Computed values

## AlAg5 (Cmmm), (010) facet, 18.1 Å thick film
PET-MAD-S 1.6 (machine-learned potential) results
surface energy: 1.01 J/m2

## MgPb3S2Se2 (R-3m), (10-10) surface, 5.9 Å film
DFT (LDA) results
remark: doubtful: it includes the strain energy of another functional's geometry
surface energy: 0.59 J/m2